First-principles data

an intermediate of the gas-phase ligand exchange Co(Me-amd)2 + AlCl3 → Co(Me-amd)Cl + Al(Me-amd)Cl2, quartet, with both the old and the new bonds; Me-amd: N,N'-dimethylacetamidinate
functional: ωB97X-D3(BJ)
entropy minus the summed entropies of the isolated reactants, all at 1 bar and 298 K: -196.2 J/(mol K)
Co···Cl separation in the additional bonding contact between the reactants: 2.52 Å
Co-Cl Mayer bond order (extra bond between the reactants): 0.33
Hirshfeld charge of the first reactant fragment: 0.13 e
spin density summed over the first reactant's atoms: 2.92

Pbcn HfO2 (101) slab in vacuum (8 cation layers), indices for (a, b, c) = (4.9, 5.7, 5.2) Å, 2 H2O(ads) per 41 Å² on each side
functional: r²SCAN+rVV10
remark: not checked against measurements
bulk-referenced out-of-plane strain between cation planes 1 and 2 (labeled from the surface, two-face average): -6.7 %
bulk-referenced out-of-plane strain between cation planes 2 and 3 (labeled from the surface, two-face average): 4.3 %
bulk-referenced out-of-plane strain between cation planes 3 and 4 (labeled from the surface, two-face average): -1.7 %
bulk-referenced out-of-plane strain between cation planes 4 and 5 (labeled from the surface, two-face average): 0.5 %

SrTiO3 in the cubic Pm-3m structure with 4.17% of the O atoms replaced by H (2.1×10²¹ cm⁻³), without spin-orbit coupling, periodic arrangement of neutral dopant atoms, undoped bulk r2SCAN cell dimensions
functional: TASK on r²SCAN geometries
remark: not checked against measurements
number of conduction-band electrons per donor: 1

N on C's site with added H near the interface of nitrided SiO2 on the polar faces of 4H-SiC, 1.4 Å into the 4H-SiC from interface 1, the Si face, (0001), of 4H-SiC against nitrided SiO2
functional: TASK
remark: one site in one model; a metastable level in HSE06; its depth differs with its charge; the same calculation in HSE06 missed its lab check
position of the +2/+1 charge transition level relative to the valence-band maximum of 4H-SiC: 2.66 eV
position of the +1/0 charge transition level relative to the valence-band maximum of 4H-SiC: 0.92 eV

bare amorphous Al2O3, one impact of a neutral 35 eV Ar atom, incident along the normal, on a line that passes 0.79 Å from O 0.6 Å below the top and 0.88 Å from Al 1.2 Å below the top, slab at 0 K
functional: r²SCAN molecular dynamics
remark: not checked against measurements; one trajectory, not a mean; a learned potential made the glass
post-relaxation number of broken bonds between the remaining slab atoms: 6
number of bonds created between the surviving slab atoms after relaxation: 9

individual Mg atom on the (0001) surface of Ti
functional: PBEsol
remark: the program warned about an electronic state
closest Ti separation at the diffusion saddle point (lowest-barrier hop): 2.72 Å
height h at the TS of the most favorable hop, above the top atom of the clean surface: 2.24 Å
magnitude of the adatom's Hirshfeld magnetic moment (spin only) at the easiest hop's transition state: 0.00 μ_B

amorphous 1:3:6 indium-gallium-zinc oxide, O atom (bonded to 1 Ga and 3 Zn; 3.14 Å from the defect) at an O vacancy holding two H (charge 0; as two H on metals; the missing O was bonded to 4 Zn; nearest metals Zn at 1.8 Å, Zn at 2.1 Å, Zn at 2.4 Å, Zn at 2.8 Å and Ga at 3.4 Å)
functional: LAK on r²SCAN geometries
remark: such values missed their lab check; a learned potential made the glass
C_Q(¹⁷O): -0.93 MHz

AlN(10-10) with NH2 and H coadsorbed one per site on all first-layer Al and N atoms respectively, band of the C-C stretch of CH3 bonded to C (mixed with the rock of CH3 bonded to C; the higher in wavenumber of 2 such; 2 modes per cell) at the reacting site after the step N-H* + Hf(NEtMe)4 → N-Hf(NEtMe)3* + HNEtMe, cell area 0.9 nm²
functional: r²SCAN+rVV10
remark: not checked against measurements; noisy force constants; the product may have lower forms
out-of-plane IR intensity per cell: 1.5 km/mol

(110) face of bare tungsten, ordered monolayer of the carboxylic acid C7H5F9O2 (R-COOH → RCOO* + ½ H2, R = 1H,1H,2H,2H-perfluorohexyl), molecules packed at 2.83 per nm², 1 to a cell
functional: BEEF-vdW on rev-vdW-DF2 geometries
remark: not checked against measurements; a carboxylate has bent over, and binds through its carbon too
ΔE_rxn per molecule (vs uncoated surface + gas, negative if favourable): -2.04 eV

amorphous 1:2:1 indium-gallium-zinc oxide, In atom (bonded to 7 O at 2.17 to 2.59 Å), defect-free, melt-quenched sample 7
functional: LAK on r²SCAN geometries
remark: such values missed their lab check, which had only other elements; a learned potential made the glass
¹¹⁵In nuclear quadrupole coupling constant (C_Q): 149 MHz

clean (110) surface of tantalum, surface Ta atom (bonded to 10 Ta, and to 2 C and Mg of the adsorbate; 0.3 Å above the adsorbate-free surface's top heavy atom; one of 3 alike) beside reacted MgCp2 (split into C10H8Mg (on Ta) and 2 × H (on Ta)), coverage 0.81 × 10¹⁴ cm⁻²
functional: r²SCAN+rVV10
remark: other products may be lower
lower end of the Ta–Ta bond-length range: 2.82 Å
max. Ta-Ta bond distance: 3.47 Å
shortest Ta–C_ads bond distance: 2.33 Å
maximum bond length r_max(Ta–C_ads): 2.58 Å
length of the Ta-Mg bond to the adsorbed species: 3.47 Å

O-doped 3C-SiC (F-43m, 7.6×10²⁰ cm⁻³, 1.56% of Si sites substituted), neutral dopants in a periodic supercell, undoped r2SCAN lattice parameters, C_2v site symmetry, without SOC
functional: LAK on r²SCAN geometries
remark: not checked against measurements
dopant-induced shift ΔE of the lowest-lying sublevel of the minority-spin valence-band edge: -0.036 eV
VBM spectral weight in the lowest of its split levels (minority spin): 32 %
doping-induced shift of the second-lowest level of the split valence band edge (minority spin): 0.020 eV
spectral weight of the second-lowest VBM-derived level (minority spin): 32 %
change in energy on doping of the third-lowest level of the split valence band edge, minority spin: 0.128 eV
minority-spin spectral-weight fraction of the third-lowest VBM-derived level: 25 %